Simulation summary

r²SCAN gives Ba4H6LiLu3O6 (space group Im-3m, no. 229) a shear modulus of 56 GPa and a Young's modulus of 139 GPa.
r2SCANh gives AsB15Cu16S16Se16 (space group P1, no. 1) a calculated band gap of 1.45 eV.
DD-r2SCANH gives coesite (O2Si) (space group C2/c, no. 15) an excess of the least direct gap over the band gap by DD-r2SCANH of 0.20 eV.
r²SCAN predicts that NiPt2Sb3 (space group P63/mmc, no. 194) has a bulk modulus of 133 GPa.
r²SCAN predicts that HfLuN2 (space group I41/amd, no. 141) has a volume of 12.3 Å³ per atom.
r²SCAN predicts that NiZr7Te14 (space group P-3) has a shear modulus of 23 GPa and a Young's modulus of 55 GPa.
r²SCAN gives AgGaMg4S6 (space group P3, no. 143) a shear modulus of 20 GPa and a Young's modulus of 55 GPa.
r²SCAN predicts that the (201) facet of CuAu-type IrNb has a surface energy of 2.72 J/m².
r2SCAN+rVV10 predicts that AuBa3O4 (space group Cmmm, no. 65) has a formation energy of -2.28 eV per atom.
r²SCAN predicts that GeN2Sr (space group P21/c, no. 14) has a formation energy of -0.70 eV per atom.
r2SCAN+rVV10 predicts that Cl2Mn (space group P-3m1, no. 164) has a density of 3.11 g/cm³, an energy above competing phases of -412 meV/atom and a cohesive energy of 3.68 eV/atom. Measurements on Cl2Mn (R-3m) find a density of 2.98 g/cm³ (given as specific gravity) and a cohesive energy of 3.5 eV per atom (heats of formation).
HSE06 gives Cu3La3P4 (space group R-3m, no. 166) a calculated band gap of 0.00 eV.